Calculated properties

According to vdW-DF-C09, SrBr2 in P42/mnm (remark: without LO-TO splitting) has a highest zone-center phonon of 168 cm-1.